Calculated properties

reaction Ru(acac)3* + O* → Ru(acac)2* + CH3C(O)2CHC(CH3)O* on Ru(10-15), acac: acetylacetonate
functional: rev-vdW-DF2
remark: the saddle is only one stage's, and another may be higher; the barrier may be far too high, as the path may not begin at the reactant's lowest pose; DFT didn't follow the whole path
length of the breaking Ru-O bond in the transition state: 2.67 Å
TS C···O distance (bond formation): 1.49 Å
magnitude of the TS imaginary frequency with the slab atoms held fixed: 153 cm^-1
q_Bader(ads) at the TS: -1.92 e
ZPE correction to E_a,fwd: -0.02 eV